{"formula": "NbW3S6Se2", "sg": "Imm2", "case": "vanadium atom occupying a tungsten lattice site (next to 6 S), 1-in-6 replacement", "xc": "vdW-DF3-opt2", "near-Fermi-level density of states (DOS, window half-width ≈ 0.4 eV) [states/eV per atom]": 0.365}